Computed values

TaNbN2 (P-6m2), (11-20) surface, 5.9 Å film by GGA-PBEsol -> surface energy σ 2.87 J/m2
ordered ZnS<sub>0.5</sub>Se<sub>0.5</sub>(11-20) (P3m1), 3.9-Å-thick slab by GGA-PBEsol -> surface energy σ 0.35 J/m2
ordered Sn<sub>0.25</sub>Si<sub>0.75</sub>C(11-20) (P3m1), 8.0-Å-thick slab by PBE+D3(BJ) (remark: doubtful: it includes the strain energy of another functional's geometry) -> surface energy σ 2.33 J/m2
TaSiC<sub>2</sub>(10-10) (P6<sub>3</sub>mc), 8.3-Å-thick slab by PET-MAD-S 1.6 (machine-learned potential) -> surface energy σ 1.81 J/m2
rh-indium(III) oxide(0001), 7.4-Å-thick slab by MACE-MPA-0 (machine-learned potential) -> surface energy σ 1.07 J/m2
AuGaAl (P4mm), (110) surface, 12.9 Å film by r²SCAN (remark: doubtful: it includes the strain energy of another functional's geometry) -> surface energy σ 0.73 J/m2
NaGa<sub>4</sub>(100) (I4/mmm), 8.4-Å-thick slab by rev-vdW-DF2 (remark: doubtful: it includes the strain energy of another functional's geometry) -> surface energy σ 0.67 J/m2
ordered ZnS<sub>0.6</sub>Se<sub>0.2</sub>Te<sub>0.2</sub>(100) (Imm2), 7.9-Å-thick slab by LAK (remark: doubtful: it includes the strain energy of another functional's geometry) -> surface energy σ 0.43 J/m2
PtNiSi2 (Pmn21), (100) surface, 5.2 Å film by PET-OMat-S (machine-learned potential) -> surface energy σ 1.46 J/m2
RuCuAl<sub>2</sub>(110) (P4/mmm), 4.3-Å-thick slab by DFT-LDA -> surface energy σ 2.01 J/m2
rutile hafnia(001) (P4<sub>2</sub>/mnm), 4.8-Å-thick slab by GGA-PBEsol -> surface energy σ 2.43 J/m2
ordered ZnSe<sub>0.5</sub>Te<sub>0.5</sub>(11-20) (P3m1), 4.2-Å-thick slab by DFT-LDA (remark: doubtful: it includes the strain energy of another functional's geometry) -> surface energy σ 0.41 J/m2
zinc telluride(10-10) (P6<sub>3</sub>mc), 11.1-Å-thick slab by MACE-MPA-0 (machine-learned potential) -> surface energy σ 0.29 J/m2 [experiment: ZnTe (F-43m): surface energy = 0.56 J/m² ((110) face, fracture energy, fracture experiments)]
ThGe2 (Cmmm), (100) surface, 4.0 Å film by SevenNet-l3i5 (machine-learned potential) -> surface energy σ 0.92 J/m2
MoFeP(100) (Pnma), 5.9-Å-thick slab by GGA-PBE (remark: doubtful) -> surface energy σ 2.98 J/m2
LaIn<sub>3</sub>(111) (Pm-3m), 8.2-Å-thick slab by GGA-PBE (remark: doubtful: it includes the strain energy of another functional's geometry) -> surface energy σ 0.73 J/m2
PTaC<sub>2</sub>(11-20) (R3m), 6.1-Å-thick slab by r²SCAN+SOC (remark: doubtful: it includes the strain energy of another functional's geometry) -> surface energy σ 1.28 J/m2
alpha-quartz silica(10-10), 7.1-Å-thick slab by PET-OMAD-S+D3(BJ) (machine-learned potential) (remark: doubtful: the cell's symmetry or starting geometry may have kept it from a lower structure) -> surface energy σ 2.74 J/m2 [experiment: surface energy = 1.03 J/m² (quartz, single crystal, (10-10) face, fracture surface energy)]
V3B4 (Immm), (100) surface, 5.9 Å film by DFT-LDA (remark: doubtful: it includes the strain energy of another functional's geometry) -> surface energy σ 4.46 J/m2
ScGaN2 (Fd-3m), (001) surface, 4.4 Å film by PET-OMAD-S (machine-learned potential) -> surface energy σ 0.99 J/m2
ordered Cd<sub>0.5</sub>Hg<sub>0.5</sub>Te(11-20) (P3m1), 6.9-Å-thick slab by DFT-LDA (remark: doubtful: it includes the strain energy of another functional's geometry) -> surface energy σ 0.28 J/m2
GeSiCSn(11-20) (R3m), 7.4-Å-thick slab by DFT-LDA (remark: doubtful: it includes the strain energy of another functional's geometry) -> surface energy σ 1.29 J/m2
Li2CuO2 (Immm), (010) surface, 3.7 Å film by GGA-PBE -> surface energy σ 0.57 J/m2
ordered In<sub>0.5</sub>Ga<sub>0.25</sub>Al<sub>0.25</sub>N(11-20) (P3m1), 8.4-Å-thick slab by PET-OMat-S (machine-learned potential) -> surface energy σ 1.27 J/m2
scrutinyite-type tin dioxide(001), 13.1-Å-thick slab by r²SCAN -> surface energy σ 1.75 J/m2
Bi<sub>3</sub>SbS<sub>2</sub>Te<sub>4</sub>(010) (Cm), 6.3-Å-thick slab by BLYP (remark: doubtful: it includes the strain energy of another functional's geometry) -> surface energy σ 0.17 J/m2
ordered Hf<sub>0.5</sub>Ti<sub>0.5</sub>Se<sub>2</sub>(010) (Pc), 19.4-Å-thick slab by r²SCAN (remark: doubtful: it includes the strain energy of another functional's geometry) -> surface energy σ 0.84 J/m2
TiMo(100) (Cmmm), 6.3-Å-thick slab by r²SCAN (remark: doubtful: it includes the strain energy of another functional's geometry) -> surface energy σ 2.69 J/m2
WMoN (P2/m), (110) surface, 7.4 Å film by GGA-PBEsol (remark: doubtful: it includes the strain energy of another functional's geometry) -> surface energy σ 2.62 J/m2
WZ aluminum arsenide(10-10), 3.5-Å-thick slab by r²SCAN+D3(BJ) (remark: doubtful: it includes the strain energy of another functional's geometry) -> surface energy σ 0.72 J/m2
KYS<sub>2</sub>(11-20) (R-3m), 4.1-Å-thick slab by r²SCAN -> surface energy σ 0.59 J/m2
AuTl2 (I4/mcm), (101) surface, 9.1 Å film by SevenNet-0 (machine-learned potential) -> surface energy σ 0.19 J/m2